First-principles data

With r2SCAN, we obtain for HgZn2Co3Zr3 in No. 38 (Amm2 ordering, 50% unlike pairs) a density of 8.929 g/cm³, a mean distance to the nearest neighbour of 2.592 Å, a lattice constant a of 6.595 Å, a lattice constant b of 12.33 Å and a lattice constant c of 7.151 Å.
With HSE06+D3, we obtain for ordered In0.125Ga0.875Te0.375Se0.625 in No. 156 a calculated band gap of 1.01 eV.
With PBEsol, we obtain for Mg3P2O8 in No. 64 (+2% (001) biaxial strain) an energy relative to the unstrained cell of 4.790 meV/atom and a mean in-plane stress, positive in tension of 4.000 GPa.
Calculations on TaLaBa2O6 in No. 148 (+0.75% uniaxial strain parallel to [1-100]) with GW (G₀W₀@PBE) yield a calculated smallest direct gap of 5.091 eV.
With MACE-MPA-0 (machine-learned potential), we obtain for CuFeBr2I2 in P1 a shear modulus (Hill average) of 4.43 GPa, a Young's modulus (Hill average) of 10.64 GPa, a Poisson's ratio (Hill average) of 0.200, a longitudinal speed of sound in a polycrystal of 1.724 km/s, a transverse speed of sound in a polycrystal of 1.055 km/s and an elastic Debye temperature of 104.0 K.
Calculations on Ir8ReMn in No. 83 (spiral magnetic structure, 120° turn angle) with BLYP yield a net magnetic moment of 0.00 μB/atom.
With MACE-MPA-0 (machine-learned potential), we obtain for Pt9CrTi2 in No. 123 (remark: without LO-TO splitting) a highest zone-center phonon frequency of 242 cm-1.
With PBEsol, we obtain for Ni2PtCoSi5 in No. 156 a formation energy of -0.46 eV/atom.
Calculations on Sc2YGe4 in No. 71 (lattice fixed to that of YSc2Si4) with r2SCAN yield a bulk modulus of 122 GPa.
With PBEsol, we obtain for Os4Pt5 in I4/mmm a bulk modulus of 334 GPa.
Calculations on Bi3CoRh4La2 in No. 115 with r2SCAN+SOC yield a density of states within about 0.2 eV of the Fermi level of 0.612 states/eV per atom, a largest spin moment on one atom of 2.102 μB and a largest orbital moment on one atom, in size of 0.090 μB.
Calculations on SnMgCl6 in No. 148 with PBEsol+D3 yield an elastic constant C13 of 26.03 GPa, an elastic constant C33 of 69.62 GPa, an elastic constant C44 of 26.35 GPa, a Poisson's ratio (Hill average) of 0.255, a longitudinal speed of sound in a polycrystal of 4.556 km/s and a transverse speed of sound in a polycrystal of 2.614 km/s.
With r2SCAN, we obtain for GaIn5P5As in No. 156 a lattice constant a of 4.146 Å, a lattice constant c of 20.36 Å, a density of 4.786 g/cm³ and a mean distance to the nearest neighbour of 2.515 Å.
Calculations on Be6HgTe7 in No. 119 with MACE-MPA-0 (machine-learned potential) yield a lowest optical phonon at the zone centre (negative if imaginary) of 27.28 cm⁻¹.
With r2SCAN, we obtain for AuPdHf in No. 107 a volume of 17.5 Å³/atom.
With PET-OMat-S (machine-learned potential), we obtain for Sn2NiPd2Au in No. 156 an elastic constant C44 of 11.31 GPa, a Poisson's ratio (Hill average) of 0.424, a longitudinal speed of sound in a polycrystal of 3.613 km/s, a transverse speed of sound in a polycrystal of 1.312 km/s and an elastic Debye temperature of 172.4 K.